Within DFT-LDA, TiSnS4 (space group Imma) (-0.5% uniaxial strain along [010]) is found to have a strain-induced change in total energy of 0.096 meV atom⁻¹ and a uniaxial stress (+ tensile, − compressive) of -0.319 GPa.

AgO$_{4}$I (space group I-42m) (+1.6% (001) biaxial strain) was studied in PBE+D3, where its strain-induced change in total energy equals 2.203 meV atom⁻¹ and its mean biaxial stress (tension positive) equals 1.282 GPa.

Within PET-OMat-S (machine-learned potential), WVN$_{2}$ (space group P3m1) (strained +3.6% in shear between [1-100] and [11-20]) is found to have a strain-induced change in total energy of 2.108 meV atom⁻¹ and a shear stress component of 1.829 GPa.

Within MACE-MPA-0 (machine-learned potential), VPtNi (space group Imm2) (+2% uniaxial strain along [100], other dimensions held) is found to have a strain-induced change in total energy of 5.964 meV atom⁻¹ and a uniaxial stress (+ tensile, − compressive) of 6.942 GPa.

BaPb3 (space group R-3m) (-2.25% biaxial strain in the (0001) plane) was studied in PET-OMAD-S (machine-learned potential), where its strain-induced change in total energy equals 6.132 meV atom⁻¹ and its mean biaxial stress (tension positive) equals -1.443 GPa.

Within PET-OMat-S (machine-learned potential), Fe$_{3}$Ni$_{5}$ (space group Pmm2) (-1% (001) biaxial strain) is found to have a strain-induced change in total energy of 2.450 meV atom⁻¹ and a mean biaxial stress (tension positive) of -3.585 GPa.

Within PET-OMat-S (machine-learned potential), rutile NiF2 (space group P42/mnm) (-2.4% biaxial strain in the (001) plane) is found to have a strain-induced change in total energy of 7.364 meV atom⁻¹ and a mean biaxial stress (tension positive) of -4.362 GPa.

Within PET-OMAD-S (machine-learned potential), NbO$_{2}$ (space group C2/m) (+0.75% (001) biaxial strain) is found to have a strain-induced change in total energy of 8.669 meV atom⁻¹ and a mean biaxial stress (tension positive) of 3.028 GPa.

Within Tersoff (force field), GeSi3 (space group P3m1) (+1% biaxial strain in the (10-10) plane) is found to have a strain-induced change in total energy of 2.410 meV atom⁻¹ and a mean biaxial stress (tension positive) of 1.843 GPa.

SiC (space group P3m1) (-0.75% biaxial strain in the (0001) plane) was studied in PET-OMat-S (machine-learned potential), where its strain-induced change in total energy equals 2.161 meV atom⁻¹ and its mean biaxial stress (tension positive) equals -4.475 GPa.

WSiC$_{2}$ (space group P3m1) (-1.2% (10-10) biaxial strain) was studied in PET-MAD-S 1.6 (machine-learned potential), where its strain-induced change in total energy equals 4.599 meV atom⁻¹ and its mean biaxial stress (tension positive) equals -5.411 GPa.

γ-GeTe (space group Pnma) (strained +4.5% in shear between [001] and [010]) was studied in DFT-LDA (remark: doubtful), where its strain-induced change in total energy equals 13.09 meV atom⁻¹ and its shear stress component equals 3.309 GPa.

Within PET-OMat-S (machine-learned potential), V2WCN2 (space group Amm2) (+1.5% biaxial strain in the (001) plane) is found to have a strain-induced change in total energy of 9.784 meV atom⁻¹ and a mean biaxial stress (tension positive) of 10.94 GPa.

SnSi3CGe3 (space group Cm) (+0.75% uniaxial strain along [010]) was studied in GGA-PBE, where its strain-induced change in total energy equals 0.417 meV atom⁻¹ and its uniaxial stress (+ tensile, − compressive) equals 0.963 GPa.

ordered Sn$_{0.25}$Ge$_{0.25}$Si$_{0.5}$O$_{2}$ (space group Pmmm) (strained +1.5% in shear between [100] and [001]) was studied in SevenNet-0 (machine-learned potential), where its strain-induced change in total energy equals 0.664 meV atom⁻¹ and its shear stress component equals 1.472 GPa.

A sheet of In2TeSe (+0.75% biaxial strain in its plane) was studied in PET-OMat-S (machine-learned potential), where its strain-induced change in total energy equals 0.801 meV atom⁻¹ and its average in-plane stress (tensile positive) equals 0.428 N/m.

Within BLYP+D3(BJ), In$_{2}$O$_{3}$ (space group R-3) (strained +1.8% in shear between [0001] and [11-20]) is found to have a strain-induced change in total energy of 0.627 meV atom⁻¹ and a shear stress component of 0.796 GPa.

Within PET-MAD-S 1.6 (machine-learned potential), Cs2HgO2 (space group I4/mmm) (+2% biaxial strain in the (001) plane) is found to have a strain-induced change in total energy of 2.133 meV atom⁻¹ and a mean biaxial stress (tension positive) of 0.585 GPa.

Ta2VNb3C6 (space group C2/m) (+2.25% biaxial strain in the (100) plane) was studied in PET-OMAD-S (machine-learned potential), where its strain-induced change in total energy equals 20.02 meV atom⁻¹ and its mean biaxial stress (tension positive) equals 12.85 GPa.

Within DFT-LDA, ordered CdSe$_{0.75}$Te$_{0.25}$ (space group P3m1) (+2.4% (0001) biaxial strain) is found to have a strain-induced change in total energy of 8.569 meV atom⁻¹ and a mean biaxial stress (tension positive) of 1.933 GPa.

ordered Sn$_{0.5}$Si$_{0.5}$Ge$_{2}$Pb (space group Amm2) (+0.75% (010) biaxial strain) was studied in r²SCAN, where its strain-induced change in total energy equals 1.008 meV atom⁻¹ and its mean biaxial stress (tension positive) equals 0.784 GPa.

Within PET-OMat-S (machine-learned potential), ordered W$_{0.75}$Mo$_{0.25}$O$_{3}$ (space group P4mm) (+2% (001) biaxial strain, out-of-plane dimension fixed) is found to have a strain-induced change in total energy of 18.32 meV atom⁻¹ and a mean biaxial stress (tension positive) of 9.899 GPa.

Within GGA-PBE, BaSrCuO$_{3}$ (space group Imm2) (+2% (001) biaxial strain, out-of-plane dimension fixed) is found to have a strain-induced change in total energy of 6.798 meV atom⁻¹ and a mean biaxial stress (tension positive) of 3.357 GPa.

GaS (space group P-6m2) (-1.5% (0001) biaxial strain) was studied in CHGNet 0.3.0+D3(BJ) (machine-learned potential), where its strain-induced change in total energy equals 3.846 meV atom⁻¹ and its mean biaxial stress (tension positive) equals -1.844 GPa.

Li$_{2}$NbBiO$_{6}$ (space group R3) (+3.6% (0001) biaxial strain, out-of-plane dimension fixed) was studied in GGA-PBE, where its strain-induced change in total energy equals 20.52 meV atom⁻¹ and its mean biaxial stress (tension positive) equals 7.388 GPa.

GeBiSb$_{3}$Te$_{7}$ (space group P3m1) (+1% (0001) biaxial strain) was studied in rev-vdW-DF2, where its strain-induced change in total energy equals 1.317 meV atom⁻¹ and its mean biaxial stress (tension positive) equals 0.674 GPa.

ordered Sn$_{0.25}$Ge$_{0.625}$Si$_{0.125}$ (space group P3m1) (-0.8% (0001) biaxial strain) was studied in GFN1-xTB (tight binding), where its strain-induced change in total energy equals 1.337 meV atom⁻¹ and its mean biaxial stress (tension positive) equals -0.970 GPa.

In$_{6}$AlP$_{5}$As$_{2}$ (space group R3m) (+3% (0001) biaxial strain) was studied in GGA-PBEsol, where its strain-induced change in total energy equals 17.75 meV atom⁻¹ and its mean biaxial stress (tension positive) equals 3.686 GPa.

Within PET-OMAD-S (machine-learned potential), LiNbO$_{3}$ (space group P2$_{1}$/c) (-0.75% [100] uniaxial strain) is found to have a strain-induced change in total energy of 0.129 meV atom⁻¹ and a uniaxial stress (+ tensile, − compressive) of -0.473 GPa.

Within revPBE, CdHgSe2 (space group P-4m2) (-0.5% biaxial strain in the (001) plane) is found to have a strain-induced change in total energy of 0.182 meV atom⁻¹ and a mean biaxial stress (tension positive) of -0.168 GPa.

A two-dimensional (2D) nanosheet of ordered SnS$_{0.5}$Se$_{0.5}$ (uniaxial ε = -1.2% along the shortest lattice translation) was studied in SCAN, where its strain-induced change in total energy equals 0.894 meV atom⁻¹ and its 2D uniaxial stress σ (positive in tension) equals -0.541 N/m.

Within MACE-MPA-0 (machine-learned potential), a two-dimensional (2D) nanosheet of ZnO (biaxially strained in plane by +1.5%) is found to have a strain-induced change in total energy of 8.672 meV atom⁻¹ and an average in-plane stress (tensile positive) of 2.151 N/m.